## cesium rubidium silver antimonide (CsRbAgSb) (space group P2₁/m), Ra_{Rb}, 1 in 8
DFT-HSE06 results
remark: doubtful
net spin magnetization integrated over the cell: 0.250 μB
maximum spin magnetic moment on a single atom: 0.021 μB

## Sn₂S₃Se, Sb_{Se} in a sheet, 1 in 6
r2SCAN+D3(BJ)-ATM results
net spin magnetization integrated over the cell: 1 μB
maximum spin magnetic moment on a single atom: 0.346 μB

## copper cadmium gallium sulfide (CuCd₂GaS₄) (space group Cm), neutral Cd_{Ga}, 32-atom cell
HISS results
remark: doubtful
net spin magnetization integrated over the cell: 1 μB

## ScMnFe2C (space group P4/mmm), Si substituting for C, 1 in 8
DFT-PBEsol results
remark: doubtful: the differences between the cells may be largely numerical noise or rounding
net spin magnetization integrated over the cell: 0.007 μB

## 1T-VS₂, Sn_{V}, 1 in 9
r2SCAN+D3(BJ) results
remark: doubtful
net spin magnetization integrated over the cell: 8.003 μB

## Ba₂P₇I (space group P2₁/m), Se_{P} (site 5 of 5), 1 in 28
AM05 results
net spin magnetization integrated over the cell: 1 μB
maximum spin magnetic moment on a single atom: 0.314 μB

## Sn₂PO₄Cl (space group Ama2), As_{O} (site 3 of 3), 1 in 24
HLE16 results
net spin magnetization integrated over the cell: 1.031 μB
maximum spin magnetic moment on a single atom: 0.437 μB

## calcium manganese nitride (Ca₃MnN₃) (space group Cmcm), C_{N} (5-fold site), 1 in 12
DFT-PBEsol results
net spin magnetization integrated over the cell: 0.997 μB
maximum spin magnetic moment on a single atom: 1.362 μB

## ScOF (space group P4₁2₁2), P_{O}, 1 in 16
DFT-PBEsol results
net spin magnetization integrated over the cell: 1 μB
maximum spin magnetic moment on a single atom: 0.450 μB

## Ba2CrO3F (space group P4/nmm), neutral Ba vacancy (next to 9 O), 28-atom cell
r2SCAN+rVV10 results
net spin magnetization integrated over the cell: 10 μB
maximum spin magnetic moment on a single atom: 2.402 μB

## sodalite-type Al₆Ca₄O₁₃, Y_{Ca}, 1 in 8
DFT-HSE06 results
remark: doubtful
net spin magnetization integrated over the cell: 0.000 μB
maximum spin magnetic moment on a single atom: 0.000 μB

## gamma-Ni₂SiO₄, F_{O}, 1 in 16
DFT-PBEsol results
net spin magnetization integrated over the cell: 15 μB
maximum spin magnetic moment on a single atom: 1.586 μB

## zirconium tantalum chromium oxide (ZrTaCr₂O₈) (space group Cmmm), neutral Vac_{O} (next to 2 Cr and 1 Zr), 24-atom cell
DFT-HSE06 results
net spin magnetization integrated over the cell: 12 μB
maximum spin magnetic moment on a single atom: 2.864 μB

## 2H β-GaSe, Fe_{Ga}, 1 in 16
r2SCAN+D3(BJ) results
net spin magnetization integrated over the cell: 5 μB
maximum spin magnetic moment on a single atom: 3.649 μB

## Y2Sc3AlN6 (space group C2), neutral Y vacancy (site 1 of 2), 48-atom cell
r2SCAN+D3(BJ) results
remark: doubtful: the moment doesn't fit the electron count, so bands are partly filled on this k-mesh
net spin magnetization integrated over the cell: 1.593 μB
maximum spin magnetic moment on a single atom: 0.491 μB

## lithium oxide (Li₂O) (space group P4₂/mnm), N_{O}, 1 in 8
DFT (LDA) results
net spin magnetization integrated over the cell: 1 μB
maximum spin magnetic moment on a single atom: 0.640 μB

## KIBr2 (space group R-3m), neutral K vacancy, 28-atom cell
DFT-r2SCAN results
net spin magnetization integrated over the cell: 0.938 μB
maximum spin magnetic moment on a single atom: 0.063 μB

## cesium palladium mercury bromide (Cs₂PdHgBr₆) (space group I4/mmm), neutral Hg_{Cs}, 40-atom cell
DFT-r2SCAN results
net spin magnetization integrated over the cell: 1 μB
maximum spin magnetic moment on a single atom: 0.481 μB

## indium aluminum nitride (InAl₃N₄) (space group R3m), Cd_{Al} (site 1 of 3), 1 in 12
DFT-PBEsol results
remark: doubtful: the moment doesn't fit the electron count, so bands are partly filled on this k-mesh
net spin magnetization integrated over the cell: 0.625 μB
maximum spin magnetic moment on a single atom: 0.138 μB

## cesium platinum fluoride (Cs₂PtF₆) (space group P3̄m1), Sr_{Cs}, 25% Sr
mBJ results
net spin magnetization integrated over the cell: 1 μB
maximum spin magnetic moment on a single atom: 0.717 μB

## HgO (space group P3221), Co substituting for Hg, 1 in 12
rVV10 results
remark: doubtful: the moment doesn't fit the electron count, so bands are partly filled on this k-mesh
net spin magnetization integrated over the cell: 3.261 μB
maximum spin magnetic moment on a single atom: 2.449 μB

## Rb2MgMnF6 (space group Fm-3m), Au substituting for Mg, 1 in 4
DFT-PBEsol results
net spin magnetization integrated over the cell: 19 μB
maximum spin magnetic moment on a single atom: 4.381 μB

## cesium palladium cobalt sulfide (Cs₂Pd₂CoS₄) (space group Fmmm), neutral Oᵢ, 36-atom cell
LDA+U results
net spin magnetization integrated over the cell: 4 μB
maximum spin magnetic moment on a single atom: 1.045 μB

## lanthanum tantalum niobium oxide (La₂TaNbO₈) (space group P2), P_{O} (site 1 of 4), 6.25% P
MGGAC results
net spin magnetization integrated over the cell: 0.998 μB
maximum spin magnetic moment on a single atom: 0.345 μB

## magnesium cadmium zinc sulfide (Mg₃Cd₃Zn₂S₈) (space group P4̄), neutral Vac_{Zn} (site 1 of 2), 32-atom cell
mBEEF results
net spin magnetization integrated over the cell: 2 μB
maximum spin magnetic moment on a single atom: 0.296 μB

## Sn2Ge2AsO7 (space group Cm), far pair
optB86b-vdW results
remark: doubtful: the moment doesn't fit the electron count, so bands are partly filled on this k-mesh
net spin magnetization integrated over the cell: 1.879 μB
maximum spin magnetic moment on a single atom: 0.393 μB

## Na₆OTe₂ (space group P3̄m1), neutral Vac_{Na}, 27-atom cell
AM05 results
remark: doubtful: the moment doesn't fit the electron count, so bands are partly filled on this k-mesh
net spin magnetization integrated over the cell: 0.783 μB
maximum spin magnetic moment on a single atom: 0.142 μB

## KICl₂ (space group R3̄m), Se_{I}, 1 in 7
DFT-r2SCAN results
net spin magnetization integrated over the cell: 1 μB
maximum spin magnetic moment on a single atom: 0.532 μB

## VNCl4 (space group P-1), neutral N vacancy, 36-atom cell
rVV10 results
net spin magnetization integrated over the cell: 1 μB
maximum spin magnetic moment on a single atom: 0.897 μB

## Al₆As₅Sb (space group Pmm2), neutral Al_{Sb}, 72-atom cell
DFT (LDA) results
remark: doubtful: the moment doesn't fit the electron count, so bands are partly filled on this k-mesh
net spin magnetization integrated over the cell: 0.904 μB
maximum spin magnetic moment on a single atom: 0.066 μB

## MgBa₂B₂O₆ (space group R3̄m), Si_{B}, 12.5% Si
DFT-r2SCAN results
net spin magnetization integrated over the cell: 1 μB
maximum spin magnetic moment on a single atom: 0.184 μB

## radium iron tantalum oxide (Ra₂FeTaO₆) (space group Fm3̄m), Cl_{O}, 1 in 24
DFT-PBEsol results
remark: not the ground state
net spin magnetization integrated over the cell: 19 μB
maximum spin magnetic moment on a single atom: 3.747 μB